Calculated properties

formula; space group; functional; result
Co₄Zn₅; I4/mmm, No. 139; r2SCAN; "interband ε2 (0.5 eV) 35; interband ε2 (0.75 eV) 24; interband ε2 (1 eV) 16; interband ε2 (1.25 eV) 20; interband ε2 (1.5 eV) 13; interband ε2 (2 eV) 14"
DyN₂PaSe; I4mm, No. 107; r2SCAN; "hole mass (in the ab plane) 0.59 m_e; hole mass (along c) 1.2 m_e"
Ba₄BiBr₃; Cmmm, No. 65; r2SCAN+rVV10; "absorption of a small sphere in water (400 to 700 nm) 15 μm²/μm³; absorption of a small sphere in water (700 to 1350 nm) 28 μm²/μm³"
CaMn2Bi2; P-3m1; r2SCAN+rVV10; sizes of spin moments (with spin-orbit coupling, Mn) 4.31 μB
Nb₁₂RuSn₃; Pmmm, No. 47; r2SCAN; "interband ε2 (0.5 eV) 124; interband ε2 (0.75 eV) 71; interband ε2 (1 eV) 55; interband ε2 (1.25 eV) 50; interband ε2 (1.5 eV) 41; interband ε2 (2 eV) 28"
N₃Si₃Ti₄Y₂; C2/c, No. 15; r2SCAN; resistivity times mean free path along worst axis 35.8 ×10⁻¹⁶ Ω m²
Be₂Ca₂CuP₃; P6₃/mmc, No. 194; r2SCAN; states at the Fermi level 0.045 per eV per atom
BaGe₂NiPd; I-4m2, No. 119; r2SCAN; "quadrupole coupling size (Pd) 77.3 MHz; highest NQR line (Pd) 23.2 MHz; field gradient Vzz (Ge) 7.79 ×10²¹ V/m²; field gradient's asymmetry (Ge) 0.20; quadrupole coupling size (Ge) 36.9 MHz; highest NQR line (Ge) 6.13 MHz"
CaCs₂MgP₂; P-4m2, No. 115; r2SCAN; r2SCAN gap without the coupling 1.81 eV
Ca₂Ge₂Ni₃; C2/m, No. 12; r2SCAN; "nearest neighbours (Ni–Ge) 2.31 Å; nearest neighbours (Ca–Ge) 2.98 Å"
GaPdZr; P-6m2, No. 187; r2SCAN; "reflectance (450 nm) 48 %; reflectance (550 nm) 50 %; reflectance (633 nm) 51 %; reflectance (650 nm) 52 %"
BaCu₂Si₃; Cmcm, No. 63; r2SCAN; "absorption of a small sphere in water (400 to 700 nm) 15 μm²/μm³; absorption of a small sphere in water (700 to 1350 nm) 5.6 μm²/μm³"
TiS₃ (titanium trisulphide); P2₁/m, No. 11; r2SCAN+rVV10; "mean Bader charge (Ti) 1.79 e; mean Bader charge (S) -0.60 e"
C₆H₁₆N₄O₆; P2₁/c, No. 14; r2SCAN+rVV10; "electrons per atom (filled shells, C 2p) 3.0; band centre from the valence band top (filled shells, C 2p) -4.81 eV; electrons per atom (filled shells, H 1s) 0.6; band centre from the valence band top (filled shells, H 1s) -5.54 eV; electrons per atom (filled shells, O 2p) 4.5; band centre from the valence band top (filled shells, O 2p) -2.90 eV"
LaMnAuGe2; I-4m2; r2SCAN; "magnetisation 0.47 T; spin polarisation at Fermi level -37 %"
Au₅MgZn₆; Immm, No. 71; r2SCAN; "mean Bader basin volume (Mg) 5.8 Å³; mean Bader basin volume (Au) 21.4 Å³; mean Bader basin volume (Zn) 12.7 Å³"